Simulation summary

compound & space group & system & method & remark & E_surf [J/m^2] \\
\hline
tetragonal Zn4RuSc2 & P4/nmm, tetragonal & (100) slab, 16.7 Å film & DFT-HSE06 & doubtful: it includes the strain energy of another functional's geometry & 1.46 \\
tetragonal Hf3Si2 & P4/mbm, tetragonal & (101) slab, 9.6 Å film & r²SCAN+SOC & doubtful: it includes the strain energy of another functional's geometry & 2.49 \\